## a Ge vacancy near the interface of SiO2 on Si0.75Ge0.25(110) strained to Si, 4.8 Å into the Si0.75Ge0.25 from interface 1, at a site bonded to 1 Ge + 3 Si
TASK results
remark: one site in one model; a nearby site is lower; a lower state of another sort isn't counted; the carrier is trapped on other atoms nearby; the same calculation in HSE06 missed its lab check
thermodynamic charge-state transition energy (0/-1) from the valence band top of Si0.75Ge0.25: 0.27 eV